Simulation summary

amorphous In-Ga-Zn oxide (In:Ga:Zn = 1:1:2), 11 O atoms (those within 4 Å of the defect) at an O vacancy (charge +2; the missing O was bonded to 2 Ga and 1 Zn; nearest metals Ga at 2.1 Å, Zn at 2.4 Å, Zn at 3.1 Å, Ga at 3.2 Å and Zn at 3.5 Å) by r2SCAN (remark: not checked against measurements; a learned potential made the glass; without the cell's charged background, about 0.2 eV higher per unit of positive charge) -> average initial-state O 1s BE shift vs. the same atoms in the defect-free cell 0.15 eV
the aqueous cleavage of the Al-O bond of Al(OH)2(H2O)-OSi(OH)3 (a cluster model of a silicate of Al) by H3PO4, 3 further explicit waters, etchant at 1 mol/L, a path on which the metal first binds the new group by B3LYP-D4/C-PCM (remark: this method missed its lab check; the metal has fewer neighbors than in many solids, so may react far more easily than its film; the metal may hold too few waters; ωB97M-V's barriers on metals are below measured ones; forms with a further bridge, which can be much lower, were left out) -> ΔG(lower → upper point) at T = 25 °C using the barrier-determining pair from ωB97M-V 36.6 kJ/mol
Si in place of Zr at the 180° domain wall on (100) in polar orthorhombic (Pca21) ZrO2, with the tetragonal pattern reversed and the polar layers in register, charge 0, defect at (0, 0, 0) of the non-polar parent's cell, one defect per 51 Å² of wall, wall moving with oxygen crossing the cation plane by HSE06 on r2SCAN+rVV10 geometries (remark: not checked against measurements; the defect partly reverses its neighbours; the wall slides freely from some places; a well on the path isn't counted) -> Ea for domain-wall motion past the defect (overall, easy direction) 0.861 eV, Ea for domain-wall motion past the defect (overall, hard direction) 0.892 eV
methyl-terminated amorphous SiO₂ with residual OH (2.8 Si-CH₃ and 1.4 OH per nm²), a model of SiOCH, reaction O-H* + Ru(tmm)(CO)3 → O-Ru(CO)3(tmm·H)* (Ru(tmm)(CO)3 = tricarbonyl(trimethylenemethane)ruthenium) at a full inhibitor layer of benzoic acid (bound by PhCOOH + OH* → C7H5O2* + H2O; 0.7 per nm²), 1.45 nm² supercell, gas pressure 10 Pa by transition-state theory on HSE06-D3(BJ)//r2SCAN+rVV10 (remark: not checked against measurements; one patch of a glass that a learned potential made; the slab may have a lower form; with estimated vibrations) -> log10 of the rate constant from the adsorbed state in s⁻¹ at 250 °C -6.1
otherwise clean Si(001)-(2×1) with a Ge top layer, reaction SiHCl* → SiH* + Cl* (decomposition of an adsorbed fragment; the group's Cl moves to a surface Ge atom that is three or more bonds from its site) bridging neighbouring atoms of two dimers in one row (Ge and Ge), 2.36 nm² surface cell by HSE06-D3(BJ)//r2SCAN+rVV10 (remark: not checked against measurements; a state with two lone dangling bonds may have a lower, spin-polarized form; the initial surface has a lower form) -> reaction energy ΔE 0.16 eV
CH3C(CH2)CH3 adsorbed on Si-terminated Mo3Si(110) by optB88-vdW//rev-vdW-DF2 (remark: the same calculation in rev-vdW-DF2 missed its lab check) -> adsorption energy E_ads (negative = bound) -0.66 eV, formation energy ΔEf with respect to gaseous CH₄ and H₂ 2.61 eV
Ge (Fd-3m), helium interstitial at a coherent twin boundary (CTB) lying on (111), defect charge of 0 by PBEsol on rescaled r2SCAN geometries (VASP) (remark: not checked against measurements) -> ΔE_seg, most favourable site in the fault, negative values favouring segregation -0.246 eV
clean (10-10)-oriented AlN surface, surface N atom (bonded to H and 3 Al; level with the adsorbate-free surface's top heavy atom; one of 2 alike) beside reacted H2O2 (split into O2 (on Al) and 2 × H (on N)), adsorbed at a surface density of 1.08 × 10¹⁴ per cm² by r2SCAN+rVV10 (remark: other products may be lower) -> N-H bond distance 1.02 Å, length of the shortest nitrogen–aluminum bond 1.86 Å, maximum bond distance r_max(N–Al) 1.93 Å
oxidation of the Ge-Si bond in the SiGe cluster model Ge(OH)₃-SiH₃ by aqueous peracetic acid, 3 more waters included explicitly, 1 mol dm⁻³ etchant, oxidation proceeds stepwise by PBE0-D3(BJ)/SMD//B3LYP-D4 (remark: this method missed its lab check; the change with temperature is unreliable; ωB97M-V's barriers for Ge and SiGe are far above those from measured etch rates) -> log10 of the reaction rate per bond in 1/s from the Eyring equation at 80 °C with 1 M etchant 0.8
titanium–arsenic neutral-atom pair in isolation, lowest-energy state found, separate α and β spatial orbitals by scalar-relativistic LDA (remark: unlike r2SCAN's) -> number of unpaired electrons (nα − nβ) at r = 1.6 Å 1
aqueous cleavage of the Sn-O bond of Sn(OH)3-OIn(OH)2(H2O) (a cluster model of an oxide of In, Ga, Zn or Sn, such as IGZO or ITO) by HF, 1 M etchant, 3 more waters treated explicitly, bond from the metal to the incoming group forms first by r2SCAN-D4/SMD//B3LYP-D4 (remark: this method missed its lab check; includes the metal's uptake of water; the metal may hold too few waters; forms with a further bridge, which can be much lower, were left out) -> free energy of the pre-reaction complex with respect to the isolated reactants at 25 °C -91.9 kJ/mol, relative Gibbs energy of TS1 (Sn-F formation, 25 °C, separated reactants taken as zero) -75.2 kJ/mol, relative Gibbs energy ΔG of the intermediate (bond uncleaved, incoming non-water group bound to the metal, 25 °C, separated reactants as zero) -134.2 kJ/mol, relative free energy of TS2 at 25 °C (Sn-O cleavage, separated reactants taken as zero) -81.4 kJ/mol, G(product complex) − G(separated reactants) at 25 °C -85.5 kJ/mol
bare Ag(111), ordered monolayer of the carboxylic acid C9H18O2 (R-COOH → RCOO* + ½ H2, R = octyl), 4.63 molecules per nm², 1 per cell by r2SCAN+rVV10 on rev-vdW-DF2 geometries (remark: not checked against measurements) -> energy of reaction per attached molecule starting from the unfunctionalised substrate and the gas (negative if downhill) -1.05 eV, work function of the unfunctionalized surface 4.53 eV
α-Al2O3 (R-3c), interstitial Co, net spin 2 μB at charge +1 and 1 μB at charge 0 by HISS (remark: one charge is never the lowest (negative U); a lower electronic state was found; such values missed their lab check) -> ΔE_rel at q = +1, initial geometry q = 0 2.75 eV, Huang–Rhys factor for lattice relaxation after the charge-state change 0 → +1, evaluated in charge state +1 73, effective phonon energy at charge +1, +1/0 configuration coordinate 34 meV, ΔE_rel at q = 0, initial geometry q = +1 1.99 eV, Huang–Rhys factor for lattice relaxation after the charge-state change +1 → 0, evaluated in charge state 0 58, effective phonon energy at charge 0, +1/0 configuration coordinate 30 meV
CH₂C(C)C(CH₂)CH₂* → CH₂CCH₂* + CH₂CC* on Al-terminated RuAl(100) by RPBE//rev-vdW-DF2 -> transition-state energy relative to the adsorbed reactant 1.20 eV
amorphous InGaZnO₄ cooled from the melt at 270 K/ps, In atom (bonded to 5 O and 1 H; to 5 O without the defect; 1.98 Å from the defect) at interstitial H (charge -1; as H on metal; nearest metals Zn at 1.7 Å, In at 2.0 Å, Zn at 2.1 Å, Ga at 2.7 Å and Ga at 3.4 Å) by LAK on r2SCAN geometries (remark: such values missed their lab check, which had only other elements; a learned potential made the glass; usually not the lowest form at this charge) -> indium-115 quadrupolar coupling C_Q -113 MHz
Si dangling bond (backed by two O and one Ge) near the interface of SiO2 on Ge(001), 1.1 Å into the amorphous SiO2 from interface 2, total charge 0, reaction: Si• + H2O → Si-OH + H by HSE06 (remark: one path at one site in one model; the bonds that change differ from those named; the released atom ends up bonded, not free; an end point may not be fully relaxed; more than one step, with one saddle converged; not checked against measurements) -> saddle-point energy relative to the neutral dangling bond and H₂O at infinite separation 0.38 eV
clean TiN (100) facet, reaction [C6H6N]* + MoCl5 → Cl* + [C6H6N]MoCl4 at a full inhibitor layer of aniline (bound by aniline → C6H6N* + ½ H2; 4.5 per nm²), 1.78 nm² supercell by r2SCAN+rVV10 (remark: not checked against measurements; in the adsorbed product the ligand only bridges to the surface; other bonds change too) -> ΔEr for forming the adsorbed products from the non-interacting reactants -1.51 eV
4H-SiC (P63mc), Ni on Si's site, on the hexagonal site of Si, net spin 1 μB at charge +1 and 2 μB at charge 0 by r2SCAN (remark: the carrier changes its orbital on the way; from an extrapolated curve; such barriers missed their lab check, and real ones can be far lower) -> classical h⁺ capture barrier (CCD curve crossing, q_initial = 0) 0.01 eV
amorphous oxide with a metal composition of In:Ga:Zn = 1:1:4, Ga atom (bonded to 4 O; 3.37 Å from the defect) at interstitial H (charge -1; as a hydroxyl; nearest metals Zn at 2.2 Å, Zn at 2.4 Å, Zn at 2.4 Å, Ga at 2.6 Å and In at 2.9 Å) by r2SCAN (remark: such values missed their lab check; a learned potential made the glass; it may ionize in a larger cell; metals trap two of the electrons, and in HSE06 such forms are almost never as stable as charge +1) -> ⁷¹Ga quadrupolar coupling constant C_Q 15.2 MHz, electric-field-gradient (EFG) asymmetry η 0.24
zinc-blende BP (F-43m), As on P's site, neutral by r2SCAN -> on-site IFC of As (isotropic) 22.6 eV/Å²
Sb-substituted GaN in the layered hexagonal phase, kept flat, with Sb at 8.33% cation-site occupancy, zero external stress, random alloy modelled by one Ga₄₄Sb₄N₄₈ SQS by r2SCAN (remark: not checked against measurements) -> a-axis lattice parameter 3.364 Å, c-axis lattice parameter 4.794 Å
inward diffusion of N at the Ru(10-10) surface, 1.4 N atoms/nm², from its most stable site on the surface to that up to 2.15 Å deep by BEEF-vdW on rescaled rev-vdW-DF2 geometries -> overall classical barrier height (ZPE excluded) 1.56 eV
dissociative electron attachment to gas-phase AlI₂ yielding AlI⁻ + I by CCSD(T)//ωB97X-D3(BJ) (remark: not checked against measurements) -> thermochemical reaction threshold ΔE(0 K) 1.10 eV
beta-Ga2O3 (C2/m), C on O's site next to interstitial Li, in its lowest form at each charge by DD-r2SCAN (remark: not checked against measurements) -> trace of the relaxation volume tensor for q = +1, EF at the VBM 10.6 Å³, relaxation volume in charge state +1 with the Fermi level at the conduction band minimum 17.8 Å³, change in formation energy per unit tensile biaxial strain in the (001) plane for charge state +1 with the Fermi level at the valence band maximum -381 meV/%, formation energy change per unit tensile strain under [100] uniaxial stress, q = +1, EF at the valence band maximum -188 meV/%
uncovered monoclinic HfO₂ (-111), ligand transfer O* + SOCl2 → O-SOCl* + Cl*, which hands Cl to a top Hf atom (originally bonded to 6 O), 1.31 nm² surface cell by HSE06-D3(BJ)//r2SCAN+rVV10 (remark: not checked against measurements; the ligand ends on another atom) -> reaction energy from the separated reactants to the product -3.30 eV
gaseous GeMe3Br, name: bromotrimethylgermane by ωB97M-V//ωB97X-D3(BJ) -> proportion of Br 4p character in the vertically ionised molecular orbital 77 %, proportion of C 2p character in the vertically ionised molecular orbital 18 %, rms radius of the orbital vacated by ionization without geometry relaxation 1.9 Å
gaseous SiCpF3⁺, doublet, cation of: (cyclopentadienyl)trifluorosilane by ωB97X-D3(BJ) -> net atomic charge of silicon in the Hirshfeld scheme 0.66 e, sum of Hirshfeld atomic charges over the C5H5 ligand 0.80 e, Hirshfeld charge q(F) per atom -0.15 e, Hirshfeld spin population on the Si atom 0.02, Hirshfeld α − β electron population of the cyclopentadienyl ligand 0.98, Hirshfeld spin population ρ_spin of each F 0.00
bare W(110) slab, reaction [CH3O3S]* + HfCp(NMe2)3 → NMe2* + [CH3O3S]Hf(C5H5)(NMe2)2* (HfCp(NMe2)3 = (cyclopentadienyl)tris(dimethylamido)hafnium) at a full inhibitor layer of methanesulfonic acid (bound by MeSO3H → CH3SO3* + ½ H2; 6.1 per nm²), 1.48 nm² supercell, gas pressure 10 Pa by transition-state theory on rev-vdW-DF2//r2SCAN+rVV10 (remark: not checked against measurements; from a constrained structure, not a true saddle; with estimated vibrations) -> log10 of the rate constant from the adsorbed state in s⁻¹ at 250 °C -81.9
aluminum- and titanium-doped Pca2_1 HfO₂ with the two dopants on 12.5% and 6.25% of the cation sites respectively and 3.12% of the O sites vacant for charge compensation, fully relaxed (zero stress), one Hf₂₆Al₄Ti₂O₆₂ SQS realization, single ferroelectric domain, Voigt axes 1 ∥ long lattice vector and 3 ∥ P counted from fluorite by HSE06 (remark: not checked against measurements; the polar phase is strongly distorted; uncertain, as one strain is very soft) -> 33 component of the piezoelectric strain tensor d -5.6 pm/V, 31 component of the piezoelectric strain tensor d -10.7 pm/V, 32 component of the piezoelectric strain tensor d 1.0 pm/V, 15 component of the piezoelectric strain tensor d -24.5 pm/V, 24 component of the piezoelectric strain tensor d 12.6 pm/V
WSi₂ (I4/mmm) by r2SCAN -> heat of formation -0.3 eV/atom [experiment: formation enthalpy -92 kJ/mol (MoSi2-type, C11b, 298 K)]
additional sodium atom in the amorphous Ta₅₀Si₂₀N₃₀ matrix, initially placed in the largest voids and relaxed, averaged over sites by r2SCAN (remark: a learned potential made the glass) -> Bader effective charge of Na at the easiest hop's saddle, positive for electron loss 0.78 e, VB(Na) at the TS of the lowest-Ea hop 7.1 Å³, Na magnetic moment at the saddle point of the easiest hop 0.0 μ_B, d_min(Na–X), X = any atom, at the lowest-energy-barrier saddle point 2.26 Å
polar Pca2₁ phase of ZrO₂ with 12.5 cat.% In and compensating vacancies on 3.12% of O sites, zero external stress, random alloy modelled by one Zr₂₈In₄O₆₂ SQS by HSE06 on r2SCAN+rVV10 geometries (remark: not checked against measurements) -> computed energy gap (counting any defect levels) 4.9 eV